Q: What does rev-vdW-DF2 give for TaMoSe2Te2 in #187 (remark: doubtful)?
A: The density of states within about 0.4 eV of the Fermi level is 0.523 states/eV per atom.

Q: What does r²SCAN+rVV10 give for ZrTiSnSe6 in Cm?
A: The formation energy is -1.07 eV per atom.

Task: estimate the PET-OMat-S (machine-learned potential) result for a neutral germanium vacancy defect (Vac_{Ge}) in zinc-blende Si0.5Ge0.5 (32-atom cell, Ge-rich).
Answer: formation energy 3.48 eV

Task: estimate the PBE+D3(BJ) result for a neutral nitrogen vacancy defect (Vac_{N}) (site 1 of 8) in ordered In0.5Al0.5N in #156 (48-atom cell).
Answer: computed widest gap near the Fermi level 0.235 eV and computed gap between filled and empty levels 0.000 eV
In the lab, In0.5Al0.5N (alloy, wurtzite, P63mc) shows an optical gap of 2.56 eV (film, sputtered on sapphire, degenerate n-type 10^20-10^21 cm-3, Burstein-Moss shifted).

Q: What does GGA-PBE give for Y2Ga2AlInN6 in #1?
A: The static dielectric constant is 13.2.

Task: estimate the GGA-PBE result for MgLuYAl(110) in #216 (7.6 Å film) (remark: doubtful: it includes the strain energy of another functional's geometry).
Answer: surface energy 1.08 J/m²

Task: estimate the r²SCAN result for substitutional gallium on the aluminum site (Ga_{Al}) (4-fold site) in Al2NP in #160 (1 in 26).
Answer: computed widest gap near the Fermi level 0.412 eV and computed gap between filled and empty levels 0.000 eV

Task: estimate the r²SCAN+D3(BJ) result for substitutional antimony on the sulfur site (Sb_{S}) in NbWS2Se2 in #187 (1 in 8).
Answer: substitution energy 2.67 eV

Q: What does GGA-PBEsol give for substitutional gold on the magnesium site (Au_{Mg}) in C14 MgZn2 (1 in 12)?
A: The lattice constant a is 5.114 Å, the lattice constant c is 8.339 Å, the mean distance from the doped site to its 16 nearest neighbours is 3.008 Å and the change in volume per atom is -0.863 %.

Q: What does GGA-PBEsol give for a slab cut parallel to the (11-20) plane of BaSi2 (about 10 Å thick, with Sc for the outermost Ba)?
A: The density of states within about 0.2 eV of the Fermi level is 0.504 states/eV per atom.

Q: What does GGA-PBE give for a neutral hafnium vacancy defect (Vac_{Hf}) in HfCoNiSi2 in #119 (25-atom cell, from the pure elements) (remark: doubtful: it includes the strain energy of another functional's geometry)?
A: The formation energy is 3.69 eV.

Q: What does WC give for KP2 in Fd-3m (remark: doubtful)?
A: The density of states within about 0.4 eV of the Fermi level is 0.594 states/eV per atom.

Task: estimate the r²SCAN result for a slab cut parallel to the (100) plane of ordered Hf0.5Zr0.5Si (about 11 Å thick (on the ordered crystal's own axes)).
Answer: work function 3.58 eV

Q: What does LDA give for Ti3GaAl2(001) in #10 (6.9 Å film)?
A: The work function is 4.55 eV.

Task: estimate the GGA-PBEsol result for PtCoOSe(11-20) in #160 (6.1 Å film).
Answer: mean distance to the nearest neighbour 1.971 Å, distance between the film's outermost nuclei 5.086 Å and shortest distance between two atoms 1.785 Å

Q: What does GGA-PBE give for a slab cut parallel to the (110) plane of Fe (about 14 Å thick)?
A: The net magnetic moment is 2.26 μB per atom.

Q: What does HSE03 give for MoSSe in P-3m1?
A: The computed smallest direct gap is 1.985 eV.

Task: estimate the GGA-PBEsol result for alpha-Co(0001) in #194 (11.9 Å film).
Answer: work function 5.13 eV
When the (0001) surface of Co (P63/mmc) is measured, the work function is 5.2 eV (single crystal, (0001) face, angle-resolved photoemission).

Task: estimate the PBE+D3(BJ) result for substitutional iodine on the sulfur site (I_{S}) (site 1 of 4) in Mo3ReS8 in #25 (1 in 16) (remark: doubtful).
Answer: density of states within about 0.4 eV of the Fermi level 0.196 states/eV per atom

Task: estimate the r²SCAN result for Sr2AlGaGe2 in #25.
Answer: density 4.588 g/cm³ and mean distance to the nearest neighbour 2.784 Å

Q: What does r²SCAN give for a neutral aluminum-on-indium antisite defect (Al_{In}) in InAl3AsPSb2 in #25 (32-atom cell)?
A: The mean outward shift of the defect site's first shell of neighbours is -0.137 Å and the largest shift of a host atom is 0.138 Å.

Q: What does PBE+D3(BJ) give for MgZn2O3(11-20) in #156 (4.8 Å film)?
A: The ionization potential is 5.71 eV.

Q: What does MS2 give for substitutional antimony on the selenium site (Sb_{Se}) (site 1 of 3) in ordered MgS0.25Se0.75 in #160 (1 in 12) (remark: doubtful: the moment doesn't fit the electron count, so bands are partly filled on this k-mesh)?
A: The net spin moment of the cell is 0.779 μB and the largest spin moment on one atom is 0.223 μB.

Q: What does GGA-PBEsol give for TiMoN(100) in #119 (8.4 Å film)?
A: The density of states within about 0.2 eV of the Fermi level is 0.730 states/eV per atom.

Q: What does HSE06@PBE give for Ge(001) in #96 (8.9 Å film, hydrogen-capped)?
A: The electron affinity is 3.58 eV.

Task: estimate the WC result for a slab cut parallel to the (001) plane of Al (about 10 Å thick, with Ag for the outermost Al).
Answer: computed band gap 0.00 eV

Q: What does GGA-PBE give for Be5CdO6 in Cm?
A: The lattice constant a is 15.50 Å, the lattice constant b is 2.806 Å, the lattice constant c is 4.643 Å, the density is 4.168 g/cm³, the mean distance to the nearest neighbour is 1.679 Å and the mean distance from Cd to its 4 nearest neighbours is 2.132 Å.

Q: What does r²SCAN give for a neutral zinc vacancy defect (Vac_{Zn}) (site 2 of 3) in ordered Mg0.5Zn0.5O in #6 (24-atom cell)?
A: The mean outward shift of the defect site's first shell of neighbours is 0.213 Å and the largest shift of a host atom is 0.245 Å.

Q: What does GGA-PBEsol give for ordered AlP0.25As0.75 in #121?
A: The lattice constant a is 5.628 Å, the lattice constant c is 11.25 Å, the density is 3.389 g/cm³, the mean distance to the nearest neighbour is 2.410 Å and the mean distance from As to its 4 nearest neighbours is 2.455 Å.

Task: estimate the WC result for a neutral aluminum interstitial (Al_{i}) in ordered Sc0.5Al0.5N in #156 (36-atom cell, from the pure elements) (remark: doubtful: it includes the strain energy of another functional's geometry).
Answer: formation energy 5.06 eV

Task: estimate the LDA result for a 2D sheet of Sc2Ge2Se5 in #164 (2 layers).
Answer: computed band gap 0.84 eV

Q: What does PBE+D3(BJ) give for substitutional boron on the beryllium site (B_{Be}) in α-BeI2 in #72 (25% B)?
A: The lattice constant a is 5.820 Å, the lattice constant b is 11.16 Å, the lattice constant c is 5.978 Å, the mean distance from the doped site to its 4 nearest neighbours is 2.390 Å and the change in volume per atom is -2.093 %.